First-principles data

crystal  space group  case  method  remark  result
low-density a-InGaZnO4 (ρ = 5.53 g/cm³)  -  Ga atom (neighbours O at 1.86, 1.94, 2.02 and 2.07 Å; H at 1.61 Å; nearest metal Ga at 2.76 Å; 1.61 Å from the defect) at interstitial H (charge -1; as H on metal; nearest metals Ga at 1.6 Å, Zn at 1.7 Å, Ga at 3.1 Å, Ga at 3.1 Å and Ga at 3.1 Å)  HSE06 on r²SCAN geometries  such values missed their lab check; a learned potential made the glass; usually not the lowest form at this charge  ⁷¹Ga quadrupolar coupling constant C_Q -18.1 MHz; EFG tensor asymmetry 0.69
amorphous In-Ga-O with In:Ga = 1:5  -  Ga atom (neighbours O at 1.80, 1.85 and 1.87 Å; nearest metal Ga at 2.90 Å; 1.66 Å from the defect) at an O vacancy (charge +1; the missing O was bonded to 3 Ga; nearest metals Ga at 1.7 Å, Ga at 1.9 Å, Ga at 2.2 Å, Ga at 3.4 Å and Ga at 3.5 Å)  LAK on r²SCAN geometries  a learned potential made the glass; this form is never the stable one in HSE06  s-orbital spin population in the atom's PAW sphere 0.049 electrons; α minus β p-electron population in the atom's PAW sphere 0.069 electrons; on-site d spin population (PAW sphere) 0.014 electrons
alpha-quartz SiO2  P3221  Mg on Si's site next to a vacancy of O, in its lowest form at each charge  DD-r²SCAN  its two charges lie on unlike sites or axes; not checked against measurements  acceptor ionization energy (0/-) 6.62 eV; pressure coefficient of ε(0/-1) − EV 61 meV/GPa; rate of change with pressure of EC − ET for the (0/-1) level 68 meV/GPa
bare, unpassivated (10-10) GaN  -  C atom (in C2H6N; bonded to 3 H and N; one of 2 alike) of the adsorbed product of the step SiMe3(NMe2) → SiMe3* + NMe2*, adsorbed at an areal density of 1.01/nm²  r²SCAN ΔSCF on r²SCAN+rVV10 geometries  not checked against measurements; the product may have lower forms  EB(C 1s) − EB(C 1s of C bonded to 3 H and one N in SiMe3(NMe2) gas) -1.28 eV; C 1s core-level shift in the initial-state approximation, referenced to C bonded to 3 H and N in gaseous Me3SiNMe2 0.22 eV; ΔBE_FS(C 1s) (final-state term, vs C bonded to 3 H and N in gas-phase Me3SiNMe2) -1.50 eV
RuCp2 adsorbed on bare RuAl(110)  -  coverage 1.00 × 10¹⁴ cm⁻², molecular state  r²SCAN+rVV10  at best metastable, as a reacted form is lower in r2SCAN+rVV10  Bader charge on the adsorbate (net, positive for electron loss) 0.01 e; adsorption-induced work function change -1.15 eV
loss of one H atom from adsorbed SiH3CH2CHCH2 to the surface, forming SiH2CH2CHCH2* and H*, on Si-terminated NiSi2(111)  -  -  optB88-vdW//rev-vdW-DF2  not checked against measurements  surface reaction energy ΔE, each adsorbate in its own cell -0.64 eV
gaseous ReO2(OMe)  -  name: methoxodioxorhenium  binary-encounter-Bethe (BEB) theory on Hartree-Fock orbitals with an ωB97M-V threshold  not checked against measurements; Hartree-Fock's electronic state may differ from DFT's  70 eV total electron ionisation (EI) cross-section 10.4 Å²; 100 eV total electron ionisation (EI) cross-section 10.6 Å²; 200 eV total electron ionisation (EI) cross-section 9.06 Å²; 500 eV total electron ionisation (EI) cross-section 5.64 Å²; 1000 eV total electron ionisation (EI) cross-section 3.50 Å²
β-Ga2O3  C2/m  P on O's site, charge +2, spin 1/2, on the O site with 3 Ga at a mean 1.91 Å, about C1 symmetry, nucleus: O with 3 Ga at 1.85 to 1.95 Å, 2.76 Å from the atom with the most spin  PBEsol on HSE06 geometries  this charge is never the stable one  isotropic ¹⁷O hyperfine constant A_iso -16.3 MHz; axial component of the ¹⁷O hyperfine tensor, (A∥ − A_iso)/2 -7.46 MHz; electric quadrupole interaction constant eQV_zz/h of O-17 4.56 MHz; Voronoi spin population of the atom 0.051 electrons
+2 charge state of the peroxide created when holes self-trap in amorphous 2:3:1 In-Ga-Zn oxide  -  within a few Å of a VBM O site, initial bond lengths: O–Zn 1.90 and 1.92 Å, O–In 2.07 Å  r2SCAN meta-GGA  a learned potential made the glass; not checked against measurements, and a related check on crystals missed; a single hole may be bound too weakly; one site in one model  (2+/+) defect level below the bottom of the conduction band 1.34 eV; (2+/+) defect level above the top of the valence band 0.06 eV
[Ga(C5H7O2)(H2O)4]²⁺(aq) ⇌ [Ga(C5H7O2)(OH)(H2O)3]⁺(aq) + H⁺(aq)  -  ligand, in any protonation state: acetylacetonate  r²SCAN-D4/SMD//B3LYP-D4 with 12 explicit outer waters  the same calculation in ωB97M-V/SMD missed its lab check; the method's mean absolute error on like measurements is 2.6 log units  acid dissociation constant (pKa) at 25 °C 3.3
wet-etch step in which aqueous HF2⁻ breaks the Si-Ge bond of the SiGe cluster model SiH(GeH3)F-GeH3  -  3 added explicit waters, c(etchant) = 1 mol/L, along the associative path  r²SCAN-D4/SMD//B3LYP-D4  this method missed its lab check; no saddle was found, so a constrained structure stands in for it  first transition-state free energy referenced to the reactants at infinite separation (silicon–fluorine bond formation, 25 °C) 33.9 kJ/mol; ΔG_TS2 relative to the free reactants (Si-Ge breaking, T = 25 °C) 48.3 kJ/mol
Zr3Cu4Si6  I4/mmm  r2SCAN structure  LAK  -  vF (Fermi-surface average) 6.28 ×10⁵ m/s
isolated neutral Ge–Nb diatomic system  -  lowest state found, impact parameter b = 0, vs. Ecm  scalar-relativistic PBE0  not checked against measurements  distance of closest approach at 1 eV 1.844 Å; distance of closest approach at 3 eV 1.758 Å; distance of closest approach at 10 eV 1.589 Å; distance of closest approach at 30 eV 1.365 Å; distance of closest approach at 100 eV 1.094 Å; distance of closest approach at 300 eV 0.844 Å
amorphous In-Ga-O with In:Ga = 1:1  -  O atom (bonded to 3 In and 1 Ga; 2.64 Å from the defect) at interstitial H (charge -1; as a hydroxyl; nearest metals Ga at 2.3 Å, In at 2.5 Å, In at 2.7 Å, In at 2.7 Å and In at 2.9 Å)  r2SCAN meta-GGA  such values missed their lab check; a learned potential made the glass; metals trap two of the electrons, and in HSE06 such forms are almost never as stable as charge +1  C_Q(¹⁷O) -2.78 MHz; EFG tensor asymmetry 0.40
complex of fluorine with a Ge dangling bond (back-bonded to 2 Ge + 1 O) in the near-interface region of GeO2 on Ge(001)  -  z = 0.8 Å into Ge, with z = 0 at interface 1  r2SCAN meta-GGA  one site in one model; the site was built around H, so may be tight; a lower structure may be missing; not checked against measurements  defect passivation energy with chemical potentials set by F2 molecules (Fermi energy at Ge midgap, negative if exothermic) -3.76 eV; ΔE_rxn for passivation (HF in, 1/2 H2 out, EF at Ge midgap, neg. = exothermic) -0.95 eV
4H-SiC  P63mc  interstitial F next to interstitial F, 4H polytype, charge 0, C1 symmetry, local vibrational mode: the highest of 2, mainly a stretch of Si-F, in a phonon gap  r2SCAN meta-GGA  -  kinetic energy distribution (KED) fraction for one carbon atom in the vicinity of the defect 0.31; fractional contribution to the mode kinetic energy from the defect's fluorine closest to carbon 0.29; fractional contribution to the mode kinetic energy from a Si neighbour 1.67 Å away from the F of the defect 0.14; fractional contribution to the mode kinetic energy from the defect's fluorine closest to silicon 0.03; angle relative to the crystallographic c direction at which the defect's fluorine closest to carbon vibrates 56 degrees